First-principles data

In experiments on SnO (P4/nmm), the formation enthalpy is -68.4 kcal/mol (single crystal, 298 K). SevenNet-l3i5 (machine-learned potential) gives alpha-stannous oxide (P4/nmm) (remark: doubtful: it includes the strain energy of another functional's geometry) a formation energy per atom of -1.27 eV/atom.

r2SCAN meta-GGA gives InAlO₃ (R3c) (remark: doubtful: it includes the strain energy of another functional's geometry) a formation energy per atom of -2.50 eV/atom.

PET-MAD-S 1.6 (machine-learned potential) gives NbSiC2 (R3m) a formation energy per atom of -0.02 eV/atom.

rev-vdW-DF2 gives TaMo3S6Se2 (Pm) a formation energy per atom of -1.02 eV/atom.

r2SCAN+D3(BJ) predicts that a two-dimensional (2D) nanosheet of Sb₂STe₂ (R3m) (number of layers: 1) (remark: doubtful: it includes the strain energy of another functional's geometry) has a formation energy per atom of -0.09 eV/atom.

DFT (PBEsol) gives BaSnS₂ (P2₁/c) (remark: doubtful: it includes the strain energy of another functional's geometry) a formation energy per atom of -1.33 eV/atom.

PET-MAD-S 1.6 (machine-learned potential) predicts that ordered Sn₀.₁₂₅Si₀.₃₇₅Ge₀.₅ (Amm2) has a formation energy per atom of 0.06 eV/atom.

DFT (PBE) gives Rb₂SnBr₂I₄ (Imm2) a formation energy per atom of -1.09 eV/atom.

In experiments on AgGaS2 (I-42d), the formation enthalpy is -302.8 kJ/mol (298 K, EMF). r2SCAN meta-GGA gives chalcopyrite AgGaS2 (I-42d) (remark: doubtful: it includes the strain energy of another functional's geometry) a formation energy per atom of -0.64 eV/atom.

DFT (PBE) gives Hf₂ZrW₃N₆ (P3) a formation energy per atom of -1.01 eV/atom.

As measured, NaNbO3 (Pbcm) has a formation enthalpy of -1315.9 kJ/mol (298 K). DFT (PBE) predicts that N-phase sodium niobium oxide (remark: doubtful: it includes the strain energy of another functional's geometry) has a formation energy per atom of -2.47 eV/atom.

In experiments on SnS2 (P-3m1), the formation enthalpy is -153.6 kJ/mol, or -0.5307 eV/atom (298 K). PET-MAD-S 1.6 (machine-learned potential) gives 2H-SnS2 (P-3m1) (remark: doubtful: it includes the strain energy of another functional's geometry) a formation energy per atom of -0.51 eV/atom.

DFT (PBEsol) gives Rb₂SnBrCl₅ (I4mm) a formation energy per atom of -1.52 eV/atom.

r2SCAN meta-GGA gives CdSnPbCl₆ (P312) (remark: doubtful: it includes the strain energy of another functional's geometry) a formation energy per atom of -1.23 eV/atom.

r2SCAN+rVV10 gives CaFCl (P6₃/mmc) a formation energy per atom of -3.52 eV/atom.

SevenNet-l3i5 (machine-learned potential) predicts that Ba2TiSnO6 (Fm-3m) has a formation energy per atom of -2.65 eV/atom.